Simulation summary

PBE0-D3(BJ) gives the gas-phase reaction SiH3(OMe) → SiH4 + HCHO (remark: not checked against measurements) an enthalpy of activation at 298 K (one step) of 295.4 kJ mol⁻¹ and a Δ‡S (one step, 298 K, 1 bar) of -10 J/(mol K).

r2SCAN-D4//PBE0-D3(BJ) predicts that the gas-phase reaction GeCl3(OEt) → GeHCl3 + MeCHO (remark: not checked against measurements) has an enthalpy of activation at 298 K (one step) of 256.0 kJ mol⁻¹.

ωB97M-V//PBE0-D3(BJ) gives the gas-phase reaction Al(CH3CH(CH2)CH3)2Br → AlH(CH3CH(CH2)CH3)Br + CH3C(CH2)CH3 (remark: this method missed its lab check on main-group barriers; the saddle lies below the separated products) an activation enthalpy at 298 K (one step) of 110.8 kJ mol⁻¹.

r2SCAN+rVV10//PBE0-D3(BJ) predicts that the gas-phase reaction CH3C(CH2)OH → CH3CCH + H2O (remark: the same calculation in ωB97M-V missed its lab check on main-group barriers) has an activation enthalpy at 298 K (one step) of 321.8 kJ mol⁻¹.

r2SCAN-D4//PBE0-D3(BJ) gives the gas-phase reaction SiMeCl3 + HF → SiMeFCl2 + HCl (remark: not checked against measurements; the barrier from the reactants' complex may be much higher) a one-step barrier height in enthalpy at 298 K with respect to the free reactants of 102.2 kJ mol⁻¹.

PW6B95-D3(BJ)//ωB97X-D3(BJ) (ωB97X-V for some structures) predicts that the gas-phase oxidative addition MoCp(CO)(NO) + HCl → MoHCpCl(CO)(NO) (remark: the same calculation in ωB97M-V missed its lab check on activation energies) has a H(TS) − H(separated reactants) at 298 K on the singlet (S = 0) surface of -62.8 kJ mol⁻¹.

PBE0-D3(BJ)//ωB97X-D3(BJ) gives the gas-phase protolysis Rh(cod)Cp + N2H4 → Rh(NH2NH)(cod) + CpH (cod: 1,5-cyclooctadiene) (remark: the same calculation in ωB97M-V missed its lab check on activation energies; the saddle lies below the separated products) a H(TS) − H(separated reactants) at 298 K on the singlet (S = 0) surface of 115.3 kJ mol⁻¹.

ωB97M(2)//ωB97M-V gives the gas-phase reaction Mo(NtBu)2(Me-amd)2 + NH3 → Mo(NtBu)2(NH2)(Me-amd) + HMe-amd (Me-amd: N,N'-dimethylacetamidinato) (remark: not checked against measurements; the saddle lies below the separated products; the barrier from the reactants' complex may be much higher) a one-step barrier height in enthalpy at 298 K with respect to the free reactants of 21.9 kJ mol⁻¹.

ωB97M-V//ωB97X-D3(BJ) gives the gas-phase protolysis SiH3N(CH3)2 + HI → SiH2IN(CH3)2 + H2 (remark: this method missed its lab check on activation energies) a H(TS) − H(separated reactants) at 298 K on the singlet (S = 0) surface of 106.0 kJ mol⁻¹.

CCSD(T)//PBE0-D3(BJ) predicts that the gas-phase reaction WBr6 + H2O → WBr5(OH) + HBr (remark: not checked against measurements; the barrier from the reactants' complex may be much higher) has a one-step barrier height in enthalpy at 298 K with respect to the free reactants of 80.0 kJ mol⁻¹.

ωB97M-V//ωB97X-D3(BJ) predicts that the oxidative addition reaction RhCl(CO)₂ + SiH₂Cl₂ → Rh(SiH₂Cl)Cl₂(CO)₂ in the gas phase (remark: this method missed its lab check on activation energies) has a H(TS) − H(separated reactants) at 298 K on the singlet (S = 0) surface of -32.2 kJ mol⁻¹.

PW6B95-D3(BJ)//ωB97X-D3(BJ) gives the gas-phase abstraction SiH2I2 + CH3 → SiHI2 + CH4 (remark: the same calculation in ωB97M-V missed its lab check on activation energies) an enthalpy barrier at 298 K with respect to the free reactants on the doublet potential energy surface of 6.9 kJ mol⁻¹.

PBE0-D3(BJ) predicts that the gas-phase reaction SiCl3(NMe2) → SiHCl3 + MeN=CH2 (remark: not checked against measurements) has an enthalpy of activation at 298 K (one step) of 308.9 kJ mol⁻¹ and a Δ‡S (one step, 298 K, 1 bar) of -2 J/(mol K).

PW6B95-D3(BJ)//ωB97X-D3(BJ) gives the gas-phase reaction Hf(CH3)2Cp2 + cyclo[OSiH2OSiH2] → Hf(OSiH2OSiH2CH3)(CH3)Cp2 (second reactant: a molecular model of a siloxane ring of two Si; surface modeled: silica) (remark: not checked against measurements) a H(TS) − H(separated reactants) at 298 K on the singlet (S = 0) surface of -8.5 kJ mol⁻¹.

PW6B95-D3(BJ)//ωB97X-D3(BJ) gives the gas-phase reaction Ru(C2H5)Cp(CO) + cyclo[NHSiH2NHSiH2] → RuH(cyclo[NSiH2NHSiH2])(C2H5)Cp(CO) (second reactant: a molecular model of a silazane ring of two Si; surface modeled: silicon nitride) (remark: not checked against measurements; a structure keeps a stray imaginary mode) a H(TS) − H(separated reactants) at 298 K on the singlet (S = 0) surface of 78.7 kJ mol⁻¹.

ωB97M(2)//PBE0-D3(BJ) gives the gas-phase reaction Mo(NtBu)2(NMe2)2 + H2 → Mo(NtBu)2H(NMe2) + HNMe2 (remark: not checked against measurements) a one-step barrier height in enthalpy at 298 K with respect to the free reactants of 119.3 kJ mol⁻¹.

ωB97M-V//ωB97X-D3(BJ) predicts that the gas-phase abstraction reaction of MoBr₄ with CH₃ to give MoBr₃ and CH₃Br (remark: this method missed its lab check on activation energies) has a ΔH‡(298 K) from separated reactants on the quartet surface of 24.8 kJ mol⁻¹.

PW6B95-D3(BJ)//ωB97X-D3(BJ) gives the gas-phase oxidative addition PtCl2(CO) + NH3 → PtH(NH2)Cl2(CO) (remark: the same calculation in ωB97M-V missed its lab check on activation energies) a H(TS) − H(separated reactants) at 298 K on the singlet (S = 0) surface of 50.3 kJ mol⁻¹.

PBE0-D3(BJ) predicts that the gas-phase reaction As(NEt2)3 + H2O → As(NEt2)2(OH) + HNEt2 (remark: not checked against measurements; the barrier from the reactants' complex may be much higher) has a one-step barrier height in enthalpy at 298 K with respect to the free reactants of 63.0 kJ mol⁻¹ and an activation entropy at 298 K and 1 bar for a single step, relative to separated reactants of -170 J/(mol K).

ωB97M-V//ωB97X-D3(BJ) predicts that the silyl-transfer reaction SiH₂I₂ + SiH₄ → SiH₃SiH₂I + HI in the gas phase (remark: not checked against measurements) has a H(TS) − H(separated reactants) at 298 K on the singlet (S = 0) surface of 206.3 kJ mol⁻¹.

PW6B95-D3(BJ)//ωB97X-D3(BJ) gives the gas-phase protolysis Zn(C2H5)2 + HN(CH3)2 → Zn(N(CH3)2)(C2H5) + C2H6 (remark: the same calculation in ωB97M-V missed its lab check on activation energies) a H(TS) − H(separated reactants) at 298 K on the singlet (S = 0) surface of 92.6 kJ mol⁻¹.

r2SCAN-D4//PBE0-D3(BJ) predicts that the gas-phase reaction GeMe3(NiPr2) → GeHMe3 + iPrN=CMe2 (remark: not checked against measurements) has an enthalpy of activation at 298 K (one step) of 271.2 kJ mol⁻¹.

r2SCAN-D4//ωB97X-D3(BJ) gives the gas-phase reaction HfCpCl3 + SiH(OSiH3)3 → HfHCl3 + Si(OSiH3)3(cyclo[CHCHCHCHCH]) (second reactant: a molecular model of a hydride; surface modeled: silica) (remark: not checked against measurements; the saddle lies below the separated products; another of the model's groups binds in the highest saddle, which may lie too low) a H(TS) − H(separated reactants) at 298 K on the singlet (S = 0) surface of 123.7 kJ mol⁻¹.

r2SCAN-D4//PBE0-D3(BJ) predicts that the gas-phase reaction Co(MeCp)(cod) + NH3 → Co(NH2)(cod) + MeCpH (cod: 1,5-cyclooctadiene) (remark: not checked against measurements; the saddle lies below the separated products; the products need a change of spin; the barrier from the reactants' complex may be much higher) has a one-step barrier height in enthalpy at 298 K with respect to the free reactants of 195.1 kJ mol⁻¹.

ωB97M-V//ωB97X-D3(BJ) gives the gas-phase reaction SiCl3(CH2CH2CH3) + Si(O)(OSiH3)3 → SiCl3(CH2CH2CH2) + Si(OH)(OSiH3)3 (second reactant: a molecular model of a non-bridging oxygen, which is an Si-O radical; surface modeled: silica) (remark: not checked against measurements) an enthalpy barrier at 298 K with respect to the free reactants on the doublet potential energy surface of -22.0 kJ mol⁻¹.

PBE0-D3(BJ)//ωB97X-D3(BJ) gives the gas-phase reaction SiHCl₃ + (CH₃)₂NNH₂ → SiCl₃NHN(CH₃)₂ + H₂ (remark: the same calculation in ωB97M-V missed its lab check on activation energies) a H(TS) − H(separated reactants) at 298 K on the singlet (S = 0) surface of 132.6 kJ mol⁻¹.

CCSD(T)//ωB97X-D3(BJ) predicts that the bimolecular gas-phase exchange In(CH₃)₃ + SiCl₄ → In(CH₃)₂Cl + SiCl₃CH₃ (remark: not checked against measurements; its basis overbinds saddles with such heavy atoms, so the barrier is probably too low) has a H(TS) − H(separated reactants) at 298 K on the singlet (S = 0) surface of 92.1 kJ mol⁻¹.

PBE0-D3(BJ) predicts that the gas-phase reaction NiHF → Ni + HF (remark: not checked against measurements) has an enthalpy of activation at 298 K (one step) of 180.8 kJ mol⁻¹ and a Δ‡S (one step, 298 K, 1 bar) of 1 J/(mol K).

ωB97M-V gives the gas-phase reaction CdH2 → Cd + H2 (remark: not checked against measurements; spin-contaminated) an enthalpy of activation at 298 K (one step) of 312.7 kJ mol⁻¹, an activation Gibbs energy ΔG‡ at 298 K and 1 bar for a single step of 306 kJ mol⁻¹, an activation Gibbs energy ΔG‡ at 500 K and 1 bar for a single step of 301 kJ mol⁻¹, an activation Gibbs energy ΔG‡ at 700 K and 1 bar for a single step of 296 kJ mol⁻¹ and a Δ‡S (one step, 298 K, 1 bar) of 24 J/(mol K).

r2SCAN-D4//ωB97X-D3(BJ) gives the bimolecular gas-phase exchange Si(OCH₃)₄ + Si₂H₆ → SiH(OCH₃)₃ + CH₃OSiH₂SiH₃ (remark: not checked against measurements) a H(TS) − H(separated reactants) at 298 K on the singlet (S = 0) surface of 102.9 kJ mol⁻¹.

r2SCAN-D4//PBE0-D3(BJ) predicts that the gas-phase reaction Hf(iPr)(NMe2)3 → HfH(NMe2)3 + propene (remark: not checked against measurements) has an enthalpy of activation at 298 K (one step) of 127.0 kJ mol⁻¹.

ωB97M-V//ωB97X-D3(BJ) predicts that the bimolecular gas-phase exchange Si(CH₃)₄ + Si₂H₆ → SiH(CH₃)₃ + CH₃SiH₂SiH₃ (remark: not checked against measurements) has a H(TS) − H(separated reactants) at 298 K on the singlet (S = 0) surface of 293.7 kJ mol⁻¹.